DFT results

ordered In2S1.5Se1.5 (P2/m, No. 10) was studied in SevenNet-0+D3(BJ) (machine-learned potential), where its E_f equals -0.6 eV per atom.
Within PBE+D3(BJ), WReSe4 (P-6m2, No. 187) is found to have an E_f of -0.3 eV per atom.
Pt5CoAl6 (Cmmm, No. 65) was studied in PBE, where its E_f equals -0.9 eV per atom.
Within PBEsol+D3, HgClI (P-4m2, No. 115) (remark: doubtful: it includes the strain energy of another functional's geometry) is found to have an E_f of -0.6 eV per atom.
In2AsSb (P3m1) was studied in PET-OMat-S (machine-learned potential), where its E_f equals -0.2 eV per atom.
ordered ZnCl1.5Br0.5 (P3m1, No. 156) was studied in LDA, where its E_f equals -1.4 eV per atom.
LaTaO4 (Cmmm) was studied in PBE, where its E_f equals -3.0 eV per atom.
Within SevenNet-l3i5 (machine-learned potential), In2Ga (P-62m, No. 189) is found to have an E_f of 0.0 eV per atom.